According to BEEF-vdW, Co6 Ta1 Ti1 (space group Pmm2) has a density of states within about 0.2 eV of the Fermi level of 1.077 states/eV per atom, a spin polarisation near the Fermi level of -53.98 % and a largest spin moment on one atom of 0.990 μB.
According to PBEsol, Fe5 Pt2 Rh1 (space group I4/mmm) has a density of states within about 0.2 eV of the Fermi level of 1.126 states/eV per atom, a spin polarisation near the Fermi level of -25.99 % and a largest spin moment on one atom of 2.809 μB.
At the r²SCAN level, Co1 Nb2 Ni3 (space group R-3m) shows a density of states within about 0.2 eV of the Fermi level of 1.501 states/eV per atom.
At the LDA level, Np1 Rh2 Si2 (space group I4/mmm) shows a density of states within about 0.2 eV of the Fermi level of 2.049 states/eV per atom, a spin polarisation near the Fermi level of 73.87 % and a largest spin moment on one atom of 3.326 μB.
According to r²SCAN, C1 Cr3 N3 Nb1 (space group P3m1) has a density of states within about 0.2 eV of the Fermi level of 0.415 states/eV per atom.
According to PBEsol, ScV2 (space group P6/mmm) (+3% biaxial strain in the (0001) plane, other dimensions held) has a density of states within about 0.2 eV of the Fermi level of 1.072 states/eV per atom, a mean Fermi velocity of 2.583 10⁵ m/s, an energy relative to the unstrained cell of 25.82 meV/atom and a mean in-plane stress, positive in tension of 8.322 GPa.
According to r²SCAN, As1 Hg1 P1 (space group C2) (-1.2% uniaxial strain along [010]) has a density of states within about 0.2 eV of the Fermi level of 0.287 states/eV per atom.
At the AM05 level, Cl6 Fe1 In2 Pb1 (space group R-3) (-2.4% uniaxial strain along [11-20]) shows a density of states within about 0.2 eV of the Fermi level of 0.754 states/eV per atom, a spin polarisation near the Fermi level of -100 % and a largest spin moment on one atom of 3.458 μB.
At the LDA level, Mn1 P1 Sr1 (space group P4/nmm) (at 4.5 GPa) shows a density of states within about 0.2 eV of the Fermi level of 0.700 states/eV per atom, a spin polarisation near the Fermi level of -34.65 % and a largest spin moment on one atom of 1.398 μB.
According to HSE06, Si2 W3 (space group P4/mbm) has a density of states within about 0.2 eV of the Fermi level of 0.430 states/eV per atom, a shear modulus (Hill average) of 101.9 GPa, a Young's modulus (Hill average) of 272.5 GPa, an elastic constant C11 of 373.1 GPa, an elastic constant C12 of 257.5 GPa and an elastic constant C13 of 218.2 GPa.
According to PBEsol, Mn5 Ni1 (space group Amm2) has a density of states within about 0.2 eV of the Fermi level of 1.292 states/eV per atom.
At the r²SCAN level, Y3Ir2AgIn3 (space group P-62m) shows a density of states within about 0.2 eV of the Fermi level of 0.604 states/eV per atom.